First-principles data

Ca2NiZn7 (C222, orthorhombic), gold-for-zinc substitution (site 2 of 5), 1 in 21 / r2SCAN+rVV10 (remark: doubtful) / density of states within about 0.4 eV of the Fermi energy: 0.437 states/eV per atom
Hf5Si3 (P63/mcm, hexagonal) / SCAN+rVV10 / density of states within about 0.4 eV of the Fermi energy: 0.460 states/eV per atom
Fe8Pt3Ni (Pmmm, orthorhombic), neutral iron monovacancy (site 4 of 5), 48-atom cell / PBEsol / density of states within about 0.4 eV of the Fermi energy: 1.093 states/eV per atom / spin polarisation of the electronic states near the Fermi level: -29.59 % / M_tot per cell: 88.81 Bohr magnetons / largest atomic spin magnetic moment: 2.764 Bohr magnetons
La3Ga3Al8 (Immm, orthorhombic), tin-for-gallium substitution (10-fold site), 1 in 9 / PBEsol / density of states within about 0.4 eV of the Fermi energy: 0.388 states/eV per atom
Ba3Zn4Ge2 (C2/m), neutral B interstitial, 27-atom cell / HSE06 / density of states within about 0.4 eV of the Fermi energy: 0.418 states/eV per atom
ZrCu4Al (F-43m, cubic), cadmium-for-aluminum substitution, 25% Cd / PBEsol+SOC / density of states within about 0.4 eV of the Fermi energy: 0.482 states/eV per atom
SrAg4Ge2 (P2/m, monoclinic), neutral oxygen at an interstitial site, 28-atom cell / OFR2 / density of states within about 0.4 eV of the Fermi energy: 0.337 states/eV per atom
MgIrZn (C2/m, monoclinic), neutral zinc antisite on the magnesium site, 36-atom cell / HSE06 / density of states within about 0.4 eV of the Fermi energy: 0.399 states/eV per atom
Ta2Au (Fmmm, orthorhombic) / r²SCAN / density of states within about 0.4 eV of the Fermi energy: 0.612 states/eV per atom
211 MAX phase Ta2AlC / HSE06 / density of states within about 0.4 eV of the Fermi energy: 0.261 states/eV per atom
Hf2Ge (P-62m), neutral H interstitial, 27-atom cell / r2SCAN+SOC / density of states within about 0.4 eV of the Fermi energy: 0.388 states/eV per atom
Zr3CuAl3Ge2 (P-62m, hexagonal), neutral aluminum monovacancy, 27-atom cell / r²SCAN / density of states within about 0.4 eV of the Fermi energy: 0.475 states/eV per atom
V (Im-3m, cubic), cobalt on a lattice site, 3.12% Co / PBEsol / density of states within about 0.4 eV of the Fermi energy: 1.513 states/eV per atom
MgIn2VO6 (R3, rhombohedral), neutral magnesium monovacancy, 40-atom cell / N12 / density of states within about 0.4 eV of the Fermi energy: 0.219 states/eV per atom / spin polarisation of the electronic states near the Fermi level: 69.25 % / M_tot per cell: 1.997 Bohr magnetons / largest atomic spin magnetic moment: 0.595 Bohr magnetons
Ta2V3W (R-3m, rhombohedral), neutral vanadium monovacancy, 24-atom cell / PBEsol / density of states within about 0.4 eV of the Fermi energy: 0.845 states/eV per atom
LaPd2Al4Si (P4/nmm, tetragonal) / HISS / density of states within about 0.4 eV of the Fermi energy: 0.269 states/eV per atom
BiSbAs2 (Pm, monoclinic), neutral arsenic monovacancy (next to 2 Bi and 4 Sb), 32-atom cell / PBEsol / density of states within about 0.4 eV of the Fermi energy: 0.273 states/eV per atom
ordered Ta0.5Nb0.5C (P-3m1, trigonal), boron-for-carbon substitution (next to 4 Nb and 1 Ta), 1 in 16 / PBEsol (remark: doubtful) / density of states within about 0.4 eV of the Fermi energy: 0.376 states/eV per atom
La2TiIr4Ge3 (P-4m2, tetragonal) / r²SCAN / density of states within about 0.4 eV of the Fermi energy: 0.631 states/eV per atom
SrCu4As2 (P42/mnm), Zn substituting for Cu, 1 in 16 / LDA / density of states within about 0.4 eV of the Fermi energy: 0.269 states/eV per atom
Sc5BiTe4 (Immm, orthorhombic) / LDA / density of states within about 0.4 eV of the Fermi energy: 0.754 states/eV per atom
ordered W0.8Mo0.2 (I4/m, tetragonal), neutral tungsten monovacancy, 25-atom cell / r2SCAN+SOC / density of states within about 0.4 eV of the Fermi energy: 0.477 states/eV per atom
Ag5Cu3 (P-4m2) / EV93 / density of states within about 0.4 eV of the Fermi energy: 0.289 states/eV per atom
Mg2LaZn4 (I4/mmm, tetragonal), neutral lanthanum monovacancy, 28-atom cell / PBEsol / density of states within about 0.4 eV of the Fermi energy: 0.349 states/eV per atom
Nb2S (C2/m, monoclinic), nitrogen-for-sulfur substitution (site 1 of 2), 1 in 12 / PBEsol / density of states within about 0.4 eV of the Fermi energy: 0.594 states/eV per atom
MoPtNi2 (Pnma, orthorhombic), gold-for-platinum substitution, 1 in 8 / PBEsol / density of states within about 0.4 eV of the Fermi energy: 0.790 states/eV per atom
ordered Ba0.5Sr0.5SbH (P1, triclinic) / PBEsol / density of states within about 0.4 eV of the Fermi energy: 0.109 states/eV per atom / mixing enthalpy with respect to P1 BaSbH and P1 SrSbH: 0.008 meV/atom
ordered PdAl0.875Ga0.125 (I4/mmm, tetragonal), close pair / r²SCAN / density of states within about 0.4 eV of the Fermi energy: 0.322 states/eV per atom / energy of the pair relative to the two isolated defects: -0.006 eV
Sc4RuCu2Zn (R-3m, rhombohedral) / HSE06 / density of states within about 0.4 eV of the Fermi energy: 0.509 states/eV per atom
Y6FeSb2 (P-62m) / HSE06 / density of states within about 0.4 eV of the Fermi energy: 0.624 states/eV per atom / spin polarisation of the electronic states near the Fermi level: 28.74 % / largest atomic spin magnetic moment: 2.891 Bohr magnetons
CrMnSb2O8 (Cmmm, orthorhombic), neutral manganese antisite on the antimony site, 24-atom cell / PBEsol (remark: not the ground state; doubtful: the moment doesn't fit the electron count, so bands are partly filled on this k-mesh) / density of states within about 0.4 eV of the Fermi energy: 0.320 states/eV per atom / spin polarisation of the electronic states near the Fermi level: 75.06 % / M_tot per cell: 15.84 Bohr magnetons / largest atomic spin magnetic moment: 2.951 Bohr magnetons
4Hb-TaSe2, gold-for-tantalum substitution (site 1 of 2), 25% Au / LDA / density of states within about 0.4 eV of the Fermi energy: 0.645 states/eV per atom